{"formula": "GaPtSi (100) surface", "sg": "P4/nmm", "case": "sites: 2", "xc": "the study of adsorption in the RPA (on RPBE's orbitals and structures)", "RPA energy of H at the top site relative to its most stable non-top site [eV]": -0.46, "RPA energy of atop CO relative to its most stable non-atop site [eV]": -0.22}
{"formula": "GaNiSi (111) surface", "sg": "F-43m", "case": "sites: 2", "xc": "the study of adsorption in the RPA (on RPBE's orbitals and structures)", "RPA energy of H at the top site relative to its most stable non-top site [eV]": -0.30}
{"formula": "Mg2HfPd2", "sg": "I4/mmm", "case": "(001) surface, sites: 2", "xc": "the study of adsorption in the RPA (on RPBE's orbitals and structures)", "RPA energy of H at the top site relative to its most stable non-top site [eV]": 0.34, "RPA energy of atop CO relative to its most stable non-atop site [eV]": 0.26}